crystal & system & method & remark & isotropic ⁶⁹Ga hyperfine coupling a [MHz] & axial ⁶⁹Ga hyperfine coupling b (A∥ = a + 2b) [MHz] \\
\hline
GaN & Ca at the Ga position (CaGa), charge 0, spin 1/2, about Cs symmetry, nucleus: Ga with 4 N at 1.94 to 1.96 Å, 3.4 Å from the atom with the most spin, mean of 2 alike & PBEsol on HSE06 geometries & the isotropic part lacks core polarization & -9.72 & 0.35 \\